monoclinic ZrO2 [P21/c], interstitial O, charge +1, spin 1/2, about C1 symmetry, nucleus: Zr with 8 O at 2.07 to 2.59 Å, 2.59 Å from the atom with the most spin
functional: DFT-HSE06
remark: this charge is never the stable one; the isotropic part is numerically unsure by about 3 MHz; the isotropic part lacks core polarization
principal ⁹¹Zr hyperfine value (smallest in size): 2.87 MHz
principal ⁹¹Zr hyperfine value (middle in size): 3.00 MHz
principal ⁹¹Zr hyperfine value (largest in size): 3.18 MHz

gaseous SiCl2(NCO)⁻, singlet, anion of: dichloro(isocyanato)silicon
functional: ωB97X-D3(BJ)
Si-Cl distance (center to ligand): 2.191 Å
Si-N distance: 1.810 Å
Cl-Si-Cl angle: 98 degrees
Cl-Si-N angle: 96 degrees

the reaction Co(CO)(NO)* → Co(CO)* + NO* on Co/Si-terminated CoSi(100)
functional: rev-vdW-DF2
remark: an earlier saddle may be higher
Co-O distance in the transition state (breaking bond): 2.56 Å
magnitude of the transition state's imaginary frequency (rigid slab): 79 cm-1
net Bader charge on the adsorbate in the transition state: -0.67 e
zero-point correction to the forward barrier: -0.03 eV

methylated amorphous SiO₂ with 2.8 Si-CH₃/nm² and 1.4 OH/nm² (model of SiOCH), reaction [C2H3O2]* + Hf(NMe2)4 → NMe2* + [C2H3O2]Hf(NMe2)3 (Hf(NMe2)4 = tetrakis(dimethylamido)hafnium) at a full inhibitor layer of acetic acid (bound by AcOH + OH* → C2H3O2* + H2O; 0.7 per nm²), 1.45 nm² surface unit cell, gas-phase pressure of 10 Pa
functional: transition-state theory on HSE06-D3(BJ)//r²SCAN+rVV10
remark: not checked against measurements; a higher saddle may lie on the way; an unconfirmed saddle; one patch of a glass that a learned potential made; the by-product is still bonded; the slab may have a lower form; with estimated vibrations
log10 of the net rate per site in s⁻¹, ignoring competing reactions (150 °C): -10.9
log10 of the net rate per site in s⁻¹, ignoring competing reactions (250 °C): -9.8
log10 of the net rate per site in s⁻¹, ignoring competing reactions (350 °C): -9.1